First-principles data

compound; space group; functional; mean nearest-neighbour (NN) distance of platinum for a coordination number of 12 [Å]
orthorhombic Mo2Co5Pt; Amm2; r²SCAN; 2.599